DFT results

## α-quartz SiO2(10-10) with 7.6 vicinal silanols per nm², after replacing 0.8 OH per nm² by F, reaction OH(surface) + HF(g) → F(surface) + H2O(g), 1.31 nm² cell
r2SCAN+rVV10 results
remark: not checked against measurements
mean reaction energy (from zero up to this coverage): -0.18 eV

## Ge(100) 2×1 with both atoms of every dimer bearing one H, and Br in place of 6.3 H per nm², reaction H(surface) + HBr(g) → Br(surface) + H2(g), 1.28 nm² cell
RPBE//r2SCAN+rVV10 results
remark: r2SCAN+rVV10 missed its lab check on metals
mean reaction energy (from zero up to this coverage): -0.56 eV
mean reaction energy (from 4.7 per nm² up to this coverage): -0.41 eV

## N/Mo(211) with 12.4 N atoms nm⁻² adsorbed on the originally clean surface, reaction NH3(g) → N(surface) + 3/2 H2(g), 0.97 nm² cell
rev-vdW-DF2//r2SCAN+rVV10 results
remark: r2SCAN+rVV10 missed its lab check; a rebuilt layer, which a real surface needn't reach; r2SCAN+rVV10's magnetism here may be an artefact
mean reaction energy (from zero up to this coverage): -0.66 eV

## F/Au(100) with 0.7 F atoms nm⁻² adsorbed on the originally clean surface, reaction F(g) → F(surface), 1.34 nm² cell
r2SCAN+rVV10 results
remark: this method missed its lab check
mean reaction energy (from zero up to this coverage): -3.13 eV